r2SCAN predicts that spinel cadmium thioaluminate (210) has a surface energy σ of 0.68 J m⁻². r2SCAN gives SrYPd2 [No. 123] a mass density of 6.87 g/cm3, an energy relative to the most stable decomposition products of 19 meV/atom, a cohesive energy per atom of 4.28 eV atom⁻¹ and a density of states at the Fermi energy of 0.55 per eV per atom. r2SCAN predicts that ZrGa3 (101) [No. 139] has a surface energy σ of 1.29 J m⁻². r²SCAN+rVV10 gives In15IrSe16S8 [No. 8] a mass density of 4.41 g/cm3, an energy relative to the most stable decomposition products of 142 meV/atom and a cohesive energy per atom of 3.43 eV atom⁻¹. RPBE gives Pd16B3 (31-1) [No. 15] a surface energy σ of 1.27 J m⁻². r2SCAN gives MgZr2O5 [No. 63] an energy of the self-trapped hole level above the valence band maximum of 2.30 eV and a self-trapping energy for holes of 0.767 eV. r2SCAN predicts that K2Ni2C12O12·2H2O [P21/c] has a G-modulus of 24 GPa and an elastic modulus (E) of 64 GPa. r2SCAN gives Pd8C [No. 225] a calculated bandgap energy of 0.00 eV. r2SCAN gives Mg2Te3O8 [C2/c] a formation energy from the elements of -1.74 eV atom⁻¹. r²SCAN+rVV10 predicts that a neutral Cd-site vacancy in Cd3Te2S [No. 44] (Cd-rich) has a formation energy of 2.82 eV. r²SCAN+rVV10 predicts that NiPdSb6 [No. 12] has a formation energy from the elements of -0.18 eV atom⁻¹. r2SCAN predicts that Zr2CoGe2 (20-1) [No. 12] has a surface energy σ of 1.57 J m⁻². r²SCAN+rVV10 gives Ti5In2Al [I4/mcm] a magnetization M of 0.00 μB per atom. r2SCAN gives Mg3Zn12SnTe16 (100) [No. 119] a surface energy σ of 0.26 J m⁻². r²SCAN+rVV10 gives a (0001)-oriented surface of tistarite (titanium(III) oxide) a surface energy σ of 2.07 J m⁻². r²SCAN+rVV10 predicts that MgInAlTe4 [No. 82] has a formation energy from the elements of -0.65 eV atom⁻¹. r2SCAN predicts that Ti2NiB2 [No. 127] has a mean atomic volume of 10.3 A^3/atom. the study of a defect (r²SCAN+rVV10, against HSE06's band edges) gives Ni on Si's site in Ag2CdSiSe3S [Cm] a defect formation energy E_f (E_F at midgap, most favorable chemical potentials) of 1.24 eV. r²SCAN+rVV10 gives Mn3CoSi4 [No. 146] an elongation of the equilibrium crystal habit of 1.03, a degree of flatness of the equilibrium particle shape of 1, a Wulff-averaged surface energy of 2.10 J m⁻², a formation energy of a 5-nanometer particle of -0.182 eV atom⁻¹ and an ECS sphericity of 0.96. r2SCAN gives the (110) surface of Na2CuP [Cmcm] a surface energy σ of 0.53 J m⁻². r2SCAN predicts that AgMg2AlS4 [I-42m] has a mass density of 2.94 g/cm3, an energy relative to the most stable decomposition products of 9 meV/atom and a cohesive energy per atom of 4.00 eV atom⁻¹. the study of doping limits (r²SCAN+rVV10, against HSE06's band edges) gives Sc2GeTe4 [No. 166] a p-type pinning level E_pin − E_VBM of -0.06 eV and an n-type pinning energy below the CBM of 1.44 eV. r2SCAN gives Zr6As2O [No. 12] a mean atomic volume of 18.5 A^3/atom. r2SCAN predicts that Zr2MoIn [Fm-3m] has a surface energy of the most stable facet and termination of 1.27 J m⁻² and a WF of the most easily formed facet in its most stable termination of 4.37 eV.